Simulation summary

Within RPBE, an isolated Os adatom on Ni(100) is found to have a nearest-neighbour distance to Ni at the preferred adsorption site of 2.37 Å, a height h at the preferred adsorption site, above the top atom of the clean surface of 1.58 Å, a Bader charge at the lowest-energy site of -0.19 e and a magnitude of the adatom's Hirshfeld magnetic moment (spin only) at the lowest-energy site of 2.05 Bohr magnetons.